Calculations on Mg2SnGeO6 (space group R3) with vdW-DF-cx (remark: doubtful: it includes the strain energy of another functional's geometry) yield a ΔEf of -2.30 eV/atom.
Calculations on Sc2InAlO6 (space group P-6m2) with SevenNet-l3i5+D3(BJ) (machine-learned potential) yield a ΔEf of -2.88 eV/atom.
With PBE, we obtain for ZrGeSi2O8 (space group Cmm2) (remark: doubtful: it includes the strain energy of another functional's geometry) a ΔEf of -2.39 eV/atom.
Calculations on Al8Te3Se3S2 (space group P3m1) with LDA (remark: doubtful: it includes the strain energy of another functional's geometry) yield a ΔEf of -0.56 eV/atom.